Computed values

Compound  Symmetry  Functional  Remark  Result
Na₂TlGaTe₄  I4̄2m  r2SCAN+rVV10  -  energy of formation -0.61 eV per atom
α-NaOH  Cmcm  r2SCAN+rVV10  -  hole mass in the heaviest direction 6.39 mₑ; holes' distance to the next band at their edge 0.21 eV; electrons' least distance to the next band, among the states near their edge 5.00 eV; holes' least distance to the next band, among the states near their edge 0.01 eV; mean electron mass within the layers 0.48 mₑ
trisodium niobate (Na₃NbO₄)  R3m  r2SCAN meta-GGA  without LO-TO splitting  top optical phonon 778 cm⁻¹
Bi2ICl  Cm  optB86b-vdW  -  energy of formation -0.49 eV per atom
FeOCl-type zirconium chloronitride  -  r2SCAN+rVV10  -  density 3.96 g/cm³; energy above competing phases 59 meV/atom; cohesive energy 6.16 eV/atom
PdBi  P6₃/mmc  r2SCAN meta-GGA  -  plasma energy in r2SCAN 7.05 eV; resistivity at 300 K of a square wire 8 nm wide in r2SCAN 23.2 μΩ cm; phonon-limited resistivity at 77 K by Ziman's formula in r2SCAN 2.48 μΩ cm; rise of the phonon-limited resistivity with temperature at 300 K in r2SCAN 0.34 % per K; Drude lifetime of the electrons at 300 K in r2SCAN 8.8 fs; ratio of the highest to the lowest resistivity by direction 1.29
K2Mg2TeO6  C2/m  r2SCAN meta-GGA  -  calculated band gap 3.86 eV
Cs₂(CN)(N₃)  Pnma  G0W0 from r2SCAN, before the exciton  -  calculated band gap by G0W0, before the exciton 7.68 eV